Simulation summary

compound, space group, case, theory, trap level E_t − E_v (+2/+3) [eV], trap depth E_c − E_t (+2/+3) [eV], trap level E_t − E_v (+1/+2) [eV], trap depth E_c − E_t (+1/+2) [eV], trap level E_t − E_v (0/+1) [eV], trap depth E_c − E_t (0/+1) [eV]
Sr3SbBO3, "P63/mmc, No. 194", Sb-on-O antisite defect (Sb(O)), HSE06 hybrid DFT, 0.24, 2.68, 0.64, 2.28, 1.85, 1.07